First-principles data

DFT-r2SCAN gives Ac1 K2 Np1 O6 [P2_1/c, no. 14] an average QTAIM atomic volume of K of 19.2 Å^3, an average QTAIM atomic volume of Ac of 22.1 Å^3, an average QTAIM atomic volume of Np of 13.2 Å^3 and an average QTAIM atomic volume of O of 16.5 Å^3.

DFT-r2SCAN gives Ag1 Au5 Mg3 [P6_3/mcm, no. 193] an average QTAIM atomic volume of Mg of 5.6 Å^3, an average QTAIM atomic volume of Ag of 18.3 Å^3 and an average QTAIM atomic volume of Au of 24.5 Å^3.

r²SCAN+rVV10 gives Bi2 F6 O2 [Cmce, no. 64] an average QTAIM atomic volume of Bi of 17.9 Å^3, an average QTAIM atomic volume of O of 12.4 Å^3 and an average QTAIM atomic volume of F of 14.6 Å^3.

DFT-r2SCAN gives Ba1 La1 Pd4 [F-43m, no. 216] an average QTAIM atomic volume of Ba of 22.4 Å^3, an average QTAIM atomic volume of La of 21.5 Å^3 and an average QTAIM atomic volume of Pd of 19.9 Å^3.

DFT-r2SCAN predicts that Zr3FeGa3Ge2 [P-62m] has an average QTAIM atomic volume of Zr of 15.1 Å^3, an average QTAIM atomic volume of Fe of 14.5 Å^3, an average QTAIM atomic volume of Ga of 16.0 Å^3 and an average QTAIM atomic volume of Ge of 22.3 Å^3.

r²SCAN+rVV10 predicts that C5H7ClN2NiO4 [Pna2_1, no. 33] has an average QTAIM atomic volume of Ni of 9.0 Å^3, an average QTAIM atomic volume of C of 8.6 Å^3, an average QTAIM atomic volume of O of 17.0 Å^3, an average QTAIM atomic volume of N of 12.3 Å^3, an average QTAIM atomic volume of H of 3.6 Å^3 and an average QTAIM atomic volume of Cl of 31.7 Å^3.

r²SCAN+rVV10 gives C13H14ClN3O2 [P2_1, no. 4] an average QTAIM atomic volume of C of 8.7 Å^3, an average QTAIM atomic volume of H of 6.3 Å^3, an average QTAIM atomic volume of O of 17.3 Å^3, an average QTAIM atomic volume of N of 14.1 Å^3 and an average QTAIM atomic volume of Cl of 30.1 Å^3.

DFT-r2SCAN predicts that S8 Si2 Sr1 Y2 [Cc, no. 9] has an average QTAIM atomic volume of Sr of 19.5 Å^3, an average QTAIM atomic volume of Y of 15.2 Å^3, an average QTAIM atomic volume of Si of 5.3 Å^3 and an average QTAIM atomic volume of S of 30.0 Å^3.